DFT results

MACE-MPA-0 (machine-learned potential) run on Mn2Ag2AsS6 [C2/c, no. 15] finished: highest Γ-point phonon frequency of the simulation cell = 306.7 cm⁻¹
PBEsol run on Ag2HgGeO4 [Ama2, no. 40] finished: highest Γ-point phonon frequency of the simulation cell = 705.1 cm⁻¹, energy difference ΔE with respect to the Fmm2 ordered configuration = 6.137 meV/atom
SevenNet-0 (machine-learned potential) run on BaAgPO4 [P-42c] finished: highest Γ-point phonon frequency of the simulation cell = 973.5 cm⁻¹, energy difference ΔE with respect to the I-4 ordered configuration = 46.66 meV/atom
PET-MAD-S 1.6 (machine-learned potential) run on CsTlIn2ICl3 [Cm, no. 8] finished: highest Γ-point phonon frequency of the simulation cell = 198.5 cm⁻¹, energy difference ΔE with respect to the Pm ordered configuration = -1.964 meV/atom
PBEsol run on BaIn2 [P6/mmm, no. 191] finished: highest Γ-point phonon frequency of the simulation cell = 146.8 cm⁻¹
SevenNet-l3i5 (machine-learned potential) run on CuZnP2O7 [C2/m] (remark: not the ground state) finished: highest Γ-point phonon frequency of the simulation cell = 1103 cm⁻¹, energy difference ΔE with respect to the C2 ordered configuration = 0.259 meV/atom
PET-MAD-S 1.6 (machine-learned potential) run on CuAsN2 [C2, no. 5] finished: highest Γ-point phonon frequency of the simulation cell = 776.2 cm⁻¹, energy difference ΔE with respect to the I-42d ordered configuration = 137.6 meV/atom
PET-OMAD-S (machine-learned potential) run on ordered HgS0.25Se0.5Te0.25 [C2, no. 5] finished: highest Γ-point phonon frequency of the simulation cell = 247.6 cm⁻¹, energy difference ΔE with respect to the P-4m2 ordered configuration = -0.848 meV/atom
PET-OMat-S (machine-learned potential) run on CoAu2CuGe2 [Immm, no. 71] finished: highest Γ-point phonon frequency of the simulation cell = 202.7 cm⁻¹
PET-OMat-S (machine-learned potential) run on MoSbF6 [P3, no. 143] (remark: not the ground state) finished: highest Γ-point phonon frequency of the simulation cell = 572.9 cm⁻¹, energy difference ΔE with respect to the R-3 ordered configuration = -1.162 meV/atom
PBEsol run on ZnAl2SnN4 [P1, no. 1] finished: highest Γ-point phonon frequency of the simulation cell = 739.4 cm⁻¹, energy relative to the Pm ordering with 46% unlike pairs = -3.946 meV/atom
PET-OMat-S (machine-learned potential) run on NiAgSn6 [P-3, no. 147] finished: highest Γ-point phonon frequency of the simulation cell = 204.7 cm⁻¹, energy difference ΔE with respect to the R-3 ordered configuration = 24.78 meV/atom
PET-OMat-S+D3(BJ) (machine-learned potential) run on CuAgCdSiSe2Te2 [Ama2] finished: highest Γ-point phonon frequency of the simulation cell = 386.2 cm⁻¹, energy difference ΔE with respect to the C2 ordered configuration = 7.389 meV/atom
SevenNet-l3i5 (machine-learned potential) run on Zr3Pd3Al2Ga [Ama2, no. 40] (remark: doubtful: it relaxed to a cell whose proportions differ from the given one's by over 8%) finished: highest Γ-point phonon frequency of the simulation cell = 284.7 cm⁻¹, energy relative to the Amm2 ordering with 33% unlike pairs = 0.598 meV/atom
PET-OMAD-S+D3(BJ) (machine-learned potential) run on Rb3NbSe3Te [Cmc21], Cm order with 40% unlike pairs finished: highest Γ-point phonon frequency of the simulation cell = 327.8 cm⁻¹, energy difference ΔE with respect to the R3m ordered configuration = 6.359 meV/atom
MACE-MPA-0 (machine-learned potential) run on CsKCuBrCl6 [P4/nmm, no. 129] finished: highest Γ-point phonon frequency of the simulation cell = 350.5 cm⁻¹, energy difference ΔE with respect to the I-4m2 ordered configuration = -4.517 meV/atom
PET-OMAD-S (machine-learned potential) run on PbHg3S2Se2 [Pmm2, no. 25], ordered Amm2 structure finished: highest Γ-point phonon frequency of the simulation cell = 242.5 cm⁻¹, energy difference ΔE with respect to the Fmm2 ordered configuration = 6.162 meV/atom
PET-MAD-S 1.6 (machine-learned potential) run on In2Au4SbBi [Cccm] finished: highest Γ-point phonon frequency of the simulation cell = 145.6 cm⁻¹, energy difference ΔE with respect to the Fmmm ordered configuration = 2.685 meV/atom
PET-OMAD-S (machine-learned potential) run on WMoO6 [P3m1], P3m1 order with 67% unlike pairs finished: highest Γ-point phonon frequency of the simulation cell = 1038 cm⁻¹, energy difference ΔE with respect to the R3m ordered configuration = -0.196 meV/atom
MACE-MPA-0 (machine-learned potential) run on cubic PuAl3, (001) plane strained biaxially by +4.5%, remaining dimensions unchanged finished: highest Γ-point phonon frequency of the simulation cell = 202.6 cm⁻¹, strain energy Es = 40.08 meV/atom, mean in-plane stress (negative in compression) = 6.569 GPa
SevenNet-l3i5 (machine-learned potential) run on Pt2NiAl3 [Ibam, no. 72] finished: highest Γ-point phonon frequency of the simulation cell = 311.4 cm⁻¹, energy difference ΔE with respect to the P-4m2 ordered configuration = 5.885 meV/atom
MACE-MPA-0 (machine-learned potential) run on PbCdSn2TeSe3 [Fmmm, no. 69] finished: highest Γ-point phonon frequency of the simulation cell = 137.6 cm⁻¹, energy difference ΔE with respect to the Pmmm ordered configuration = -0.239 meV/atom
MACE-MPA-0 (machine-learned potential) run on Na4C4P3N [Pmm2, no. 25] (remark: doubtful: it relaxed to a cell whose proportions differ from the given one's by over 8%) finished: highest Γ-point phonon frequency of the simulation cell = 2099 cm⁻¹, energy difference ΔE with respect to the Fmm2 ordered configuration = -50.90 meV/atom
SevenNet-l3i5 (machine-learned potential) run on CsRbOsO4 [C2, no. 5] finished: highest Γ-point phonon frequency of the simulation cell = 813.3 cm⁻¹, energy relative to the I-4 ordering with 100% unlike pairs = 1.067 meV/atom